Crystal, Symmetry, Theory, "Electrons per atom (filled shells, Ga 4p)", "Band centre from the Fermi level (filled shells, Ga 4p) [eV]"
HfFeGa2, Pnma, r²SCAN, 2.3, -3.52